Simulation summary

According to GGA-PBEsol, Ni₃Rh₅ [Cmmm] has a site magnetic moment (max.) of 0.60 Bohr magnetons, a net magnetization of 0.33 T, an absolute value of the spin polarization at EF of 0.00 % and an energy by which FM order is favored over the best competing order of 7 meV per magnetic atom.
At the r²SCAN+rVV10 level, Li2BaMg2Ge2 [R-3m] shows a modulus of rigidity (G) of 34 GPa and a modulus of elasticity of 80 GPa.
At the r²SCAN level, Zr2PTe [R3m] shows a modulus of rigidity (G) of 62 GPa and a modulus of elasticity of 156 GPa.
At the r²SCAN+rVV10 with independent particles and HSE06's gap, at 589 nm level, hexagonal InGaO₃ [P6₃/mmc] shows a birefringence at 589 nm (if below the direct band gap) of 0.016 and an index of refraction at λ = 589 nm (if hν is below the direct bandgap) of 1.98.
According to r²SCAN+U, PaV₃O₆ [R3] has a magnetization M of 0.2 Bohr magnetons per atom.
At the r²SCAN level, a (10-1) slab of Y₆C₂N [C2/m] shows a surface energy per unit area of 1.3 J/m2.
At the r²SCAN level, Mn12Ge5 [R32] shows a volumetric mass density of 6.78 g cm⁻³, a signed distance to the hull of all other phases (positive above) of 27 meV per atom, an atomisation energy per atom of 3.56 eV per atom and a DOS at EF of 0.62 per eV per atom.
According to r²SCAN, ordered Cu₃Ta₀.₅Nb₀.₅Se₄ [F-43m] has a highest principal lattice thermal conductivity (LTC) at 300 K from an r2SCAN phonon BTE calculation of 5.76 W/m·K.